1. Fe3C-type Pt3Si: MS1 DOS near EF (about ±0.4 eV) 0.328 states/eV per atom
2. PtIn5 (space group I4/mcm, No. 140), (100) face, 10.5 Å thick layer: r2SCAN surface formation energy 0.6 J m⁻²
3. tetragonal strontium titanate, vanadium dopant on a strontium site, substitution level 1/8: PBEsol+DMFT largest local d moment surviving at long times in the paramagnet 2.949 Bohr magnetons, largest instantaneous d-shell magnetic moment 3.012 Bohr magnetons
4. ordered Sn0.1875Ge0.4375Si0.375 (space group Cm, No. 8), neutral Si_Ge (site 1 of 7), 48-site supercell: HSE06 calculated energy gap between occupied and unoccupied states 0.080 eV
5. Sr2ZnGeN (space group P21/m): r2SCAN+D3(BJ)-ATM cell volume per atom 23 A^3/atom
6. Ca2Ti3O8 (space group C2/m, No. 12), (110) face, 10.4 Å thick layer: r2SCAN+D3(BJ) electron affinity χ 2.9 eV
7. CeCu2In (space group Fm-3m, No. 225), (110) face, 7.0 Å thick layer: r2SCAN (remark: doubtful: it includes the strain energy of another functional's geometry) surface formation energy 1.2 J m⁻²
8. In2Al2As3Sb (space group P3m1), Bi substituting for Sb, 1 in 4: DD-r2SCANH calculated largest gap near EF 0.863 eV, calculated energy gap between occupied and unoccupied states 0.863 eV
9. Ti3Cu4Si2 (space group P-62m, No. 189), (10-10) face, 20.9 Å thick layer: LDA DOS near EF (about ±0.2 eV) 0.551 states/eV per atom
10. Ti3Ru4Zn (space group R-3m, No. 166): N12 DOS near EF (about ±0.2 eV) 0.623 states/eV per atom
11. GaB2P2Sb (space group P3m1, No. 156), (11-20) face, 5.4 Å thick layer: HSE06 (remark: doubtful: it includes the strain energy of another functional's geometry) surface formation energy 1.0 J m⁻²
12. Rh3Ga (space group Pm-3m), (111) surface, 13.1 Å film: LDA surface formation energy 1.9 J m⁻²